When a neutral Si vacancy in NiSiP2 (space group P-4m2) (32-atom cell) is calculated with HSE06, the D(E) averaged from about 0.4 eV below to about 0.4 eV above E_F is 0.296 states/eV per atom.

When Zr2BTe (space group P63/mmc) is calculated with rev-vdW-DF2, the D(E) averaged from about 0.4 eV below to about 0.4 eV above E_F is 0.454 states/eV per atom.

We ran GGA-PBEsol on a substitutional Sn impurity at the In site in PdCu4In (space group F-43m) (1 in 4) and found that its D(E) averaged from about 0.4 eV below to about 0.4 eV above E_F is 0.371 states/eV per atom.

We ran r2SCAN+D3(BJ) on Ta8Nb5 (space group P-1) and found that its D(E) averaged from about 0.4 eV below to about 0.4 eV above E_F is 1.255 states/eV per atom.